Calculations on an N atom (bonded to 3 H, and to Al of the surface) of intact adsorbed NH3 on amorphous Al2O3 with 7.2 F per nm² (coverage 0.90 per nm²) with r2SCAN ΔSCF on r2SCAN+rVV10 geometries (remark: its lab check passed, but had no case like this; one small patch, and a learned potential made the glass; the surface is metastable, as it has a lower form; a bond of the surface opens) yield a binding energy Eb of the nitrogen 1s level with respect to the vacuum level of the surface without adsorbates (calibrated to one measured line) of 407.85 eV. With harmonic transition-state theory on RPBE//rev-vdW-DF2, we obtain for the reaction N2H4* → NH2NH* + H* on Ir(111) precovered with 1.9 (MeCp) per nm² (1.61 nm² cell) a log10 of the forward rate coefficient in s⁻¹ at 200 °C of 4.8, a log10 of the forward rate coefficient in s⁻¹ at 300 °C of 6.0, a log10 of the forward rate coefficient in s⁻¹ at 400 °C of 6.9 and a log₁₀(k_−1/s⁻¹), reverse step, per site with θ = 1 for each reacting adsorbate, T = 300 °C of 6.9. Calculations on the removal of one surface atom as InBr3(g) on amorphous InGaZnO₄ with 6.0 HBr nm⁻² adsorbed on the clean surface (in-plane supercell area: 1.16 nm2) with HSE06//r2SCAN+rVV10 (remark: not checked against measurements; a rebuilt layer, which a real surface needn't reach; an upper bound; one patch of a glass that a learned potential made) yield a lowest removal energy found among the sites, with any ligands supplied by the surface of 2.33 eV. With r2SCAN meta-GGA, we obtain for Co at the (213̄1) twin interface of hcp Ru (1 solute atom per 0.93 nm²) (remark: not checked against measurements; the host has moments that may be an artifact) a FS segregation energy with the solute in its most stable site on either fracture surface, substitutional site in bulk Ru as zero (negative = bound) of -0.97 eV. Calculations on an inhibitor layer of aniline (bound by aniline → C6H6N* + H*) on bare amorphous HfO2 (1.19 nm² cell) with HSE06-D3(BJ)//r2SCAN+rVV10 (remark: r2SCAN+rVV10 missed its lab check on layers' densities and losses; one patch of a glass that a learned potential made) yield a reaction energy per additional molecule on increasing the coverage from 0 to 0.8 nm⁻² of -2.17 eV, a reaction energy per additional molecule on increasing the coverage from 0.8 to 1.7 nm⁻² of -2.25 eV and a reaction energy per additional molecule on increasing the coverage from 1.7 to 2.5 nm⁻² of -1.04 eV. With r2SCAN meta-GGA, we obtain for a Zn atom (neighbours O at 1.96, 2.04, 2.07, 2.07 and 2.39 Å; nearest metal In at 2.97 Å; 2.18 Å from the defect) at interstitial H (charge +1; as a hydroxyl; nearest metals Zn at 2.2 Å, In at 2.5 Å, In at 2.6 Å, In at 2.7 Å and In at 2.9 Å) in amorphous mixed oxide of indium, gallium and zinc in the atomic proportions 10:1:1 (remark: not checked against measurements; a learned potential made the glass; without the cell's charged background, about 0.2 eV higher per unit of positive charge; with the core hole its sign may differ) an initial-state contribution to the Zn 1s binding energy shift from the average over Zn atoms in the defect-free film of -0.11 eV and an initial-state contribution to the Zn 1s binding energy shift, referenced to the same atom with no defect present of 0.30 eV. Calculations on the band of the O-H stretch of hydrogen-bonded OH bonded to Si (the higher in wavenumber of 2 such; one mode per cell) at the reacting site before the step O-H* + O-SiCl3* → (O)2SiCl2* + HCl (earlier: SiCl4 binds at O-H and loses Cl as HCl) on amorphous SiO₂ with 4.1 OH/nm² (slab model with a cell area of 1.5 nm²) with r2SCAN+rVV10 (remark: one small patch, and a learned potential made the glass) yield a mean length of the bonds involved in the stretch of 0.965 angstrom, a k∥ (Cartesian, interatomic, along the bond) of 47.7 eV/Å² and a HB length (H...O) of 2.10 angstrom. Calculations on the point defect Fᵢ in zirconium nitride (ZrN) (space group Fm3̄m, No. 225) (lowest-energy site, F coordinated by 4 Zr and 4 N) with r2SCAN meta-GGA (remark: rough, from a coarse k-mesh) yield a relaxation volume of 11.0 Å³. Calculations on an In atom (bonded to 4 O; to 5 O without the defect; 2.41 Å from the defect) at an O vacancy (charge 0; the missing O was bonded to 1 In, 1 Ga and 2 Zn; nearest metals Ga at 1.6 Å, Zn at 1.7 Å, In at 2.4 Å, Zn at 2.6 Å and Zn at 3.3 Å) in amorphous mixed oxide of indium, gallium and zinc in the atomic proportions 1:1:4 with LAK on r2SCAN geometries (remark: such values missed their lab check, which had only other elements; a learned potential made the glass) yield a C_Q(¹¹⁵In) of -200 MHz. Calculations on an isolated Cl⁰–Kr⁰ atom pair (unrestricted formalism, lowest electronic state obtained) with scalar-relativistic r2SCAN yield a net number of unpaired spins at a separation of 1.1 Å of 1, a net number of unpaired spins at a separation of 1.2 Å of 1, a net number of unpaired spins at a separation of 1.3 Å of 1, a net number of unpaired spins at a separation of 1.4 Å of 1, a net number of unpaired spins at a separation of 1.5 Å of 1 and a net number of unpaired spins at a separation of 1.6 Å of 1. With r2SCAN with HSE06 band edges, we obtain for the point defect Re_Si in ordered Ge₀.₂₅Si₀.₇₅ (space group P4̄m2, No. 115) (ordered alloy, Wyckoff 1c, site NN: 4 Si, d_avg = 2.36 Å) (remark: this method missed its lab check) a highest stable defect charge state of 0.00 e and a minimum stable charge q_min of -1 e. With r2SCAN-D4/SMD//B3LYP-D4 with no outer waters and a literature proton hydration energy, we obtain for [MoOCl(OH)₂(H₂O)₂] = [MoOCl(OH)₃(H₂O)]⁻ + H⁺ in aqueous solution (remark: the same calculation in ωB97M-V/SMD missed its lab check; the method's mean absolute error on like measurements is 4.0 log units) an acid dissociation constant (pKa) at 25 °C of 3.2. Calculations on the acid dissociation equilibrium C₅H₁₁NO₂S ⇌ H⁺ + C₅H₁₀NO₂S⁻ in aqueous solution (ligand, in any protonation state: L-methioninate) with ωB97M-V/SMD//B3LYP-D4 with 12 explicit outer waters plus a DLPNO-CCSD(T) correction found without them (remark: the method's mean absolute error on like measurements is 1.0 log units) yield an acid dissociation constant (pKa) at 25 °C of 9.5. With r2SCAN+rVV10//rev-vdW-DF2, we obtain for the reaction B2H6(g) → 2 B(s) + 3 H2(g) (remark: not checked against measurements) a ZPE-uncorrected reaction energy (electronic energies only) of 0.07 eV, a ΔG at 200 °C with each gas at 1 bar of -1.22 eV, a ΔG at 300 °C with each gas at 1 bar of -1.42 eV and a ΔG at 400 °C with each gas at 1 bar of -1.63 eV. Calculations on Li₂PtGa intermetallic (space group F4̄3m, No. 216) with RPBE + Boltzmann transport with electron-phonon scattering (remark: the same calculation in r2SCAN missed its lab check) yield a phonon contribution to the electrical resistivity at 295 K of 9.74 μΩ-cm and a carrier mean free path of the electrons at 295 K, as the ρλ product over the electron-phonon resistivity of 9.26 nm. Calculations on the (Va_O–Va_O) defect complex in β-Ga₂O₃ (space group C2/m, No. 12) (3-fold Ga-coordinated O site (mean distance 1.91 Å) and 4-fold Ga-coordinated O site (mean distance 2.01 Å), total magnetic moment 1 μB for q = +3 and 0 μB for q = +2, metastable configuration for q = +2) with r2SCAN meta-GGA (remark: one charge is never the lowest (negative U); the pair isn't bound at some charges; such values missed their lab check) yield an energy released on relaxing charge state +3 from the equilibrium geometry of charge state +2 to its own of 1.16 eV, a Huang–Rhys factor in charge state +3, starting from the geometry of charge state +2 of 39, an effective phonon energy ħΩ in charge state +3, along the +3/+2 configuration coordinate of 24 meV, an energy released on relaxing charge state +2 from the equilibrium geometry of charge state +3 to its own of 1.31 eV, a Huang–Rhys factor in charge state +2, starting from the geometry of charge state +3 of 53 and an effective phonon energy ħΩ in charge state +2, along the +3/+2 configuration coordinate of 21 meV.